DFT results

an As vacancy near the HfO2/Ga-terminated GaAs(001) interface (site 1.8 Å inside GaAs from interface 1, where the upper (001) face of GaAs, terminated by cations, meets HfO2, with 4 Ga nearest neighbours) was studied in TASK (remark: one site in one model; one charge is only metastable; includes a wider rearrangement of the stack; not converged with the cell's size; the same calculation in HSE06 missed its lab check), where its ε(-1/-2) − E_VBM, GaAs equals 1.81 eV.